DFT results

| Formula | Symmetry | System | Method | Remark | Result |
|---|---|---|---|---|---|
| ordered FeSe₀.₇₅S₀.₂₅ | - | ultrathin sheet | GGA-PBE | doubtful | workfunction 4.40 eV |
| ordered GeSe₀.₅Te₀.₅ | P3m1 | neutral vacant germanium site (site 4 of 6), calculated in a cell of 36 atoms | GGA-PBEsol | - | calculated largest eigenvalue gap in the neighborhood of the Fermi level 0.415 eV; calculated gap between the highest occupied and lowest unoccupied levels 0.000 eV |
| GeSb₂Se₂Te₂ | Cm | - | rVV10 | - | average volume per atom 30.0 Å³ per atom |
| Mn₂Fe₃Pt₃Ni₄ | Pm | - | GGA-PBEsol | - | average volume per atom 12.2 Å³ per atom |